Computed values

F on O's site in amorphous In-Ga-Zn oxide (In:Ga:Zn = 2:1:3), at an O site originally bonded to Zn at 1.89 Å, In at 2.05 Å, In at 2.12 Å by r2SCAN (remark: a learned potential made the glass; not checked against measurements; one site in one model) -> energy of the oxygen vacancy filling reaction with half a molecule of F2 (defect charge 0 unfilled and +1 filled, Fermi level at the conduction band minimum, negative if favoured) -5.21 eV, energy of the oxygen vacancy filling reaction with half a molecule of F2 (defect charge +2 unfilled and +1 filled, Fermi level at the conduction band minimum, negative if favoured) -4.54 eV
cubic nickel disilicide (Fm-3m, #225), freestanding 0.62-nm-thick (111)-oriented thin film, conduction along [1-21] at 300 K, slab of 6 atomic layers cleaved to leave Si 0.78 Å above the underlying Ni plane on each face, ordered array of 8 O adatoms per nm² on the upper face by RPBE on rescaled r2SCAN geometries (remark: not checked against measurements) -> ballistic conductance per unit width 3.27 G₀/nm, area-normalized ballistic conductance 0.400 ×10¹⁵ S/m², (G_bal/A)/(G_bal/A)_bulk 0.645, conductivity normalised by its bulk value at the same constant τ 0.450